Q: What does rev-vdW-DF2 give for the (001) surface of ZnAs [Pbca] (3.8 Å slab)?
A: The conduction band minimum below the vacuum level is 3.88 eV.

Task: estimate the PBE+rVV10L result for an atomically thin sheet of BiSbTe$_3$ [R3m] (2 layers thick) (remark: doubtful).
Answer: conduction band minimum below the vacuum level 4.44 eV